First-principles data

Calculations on Y13Gd3O24 [C2] with r2SCAN and HSE06 yield a largest longitudinal e of 0.02 C/m², a largest longitudinal d of 0.1 pC/N, a largest shear d of 0.1 pC/N, a size of hydrostatic d of 0.1 pC/N, a largest longitudinal g of 0.8 mV m/N and a largest thickness coupling k2 of 0.0 %.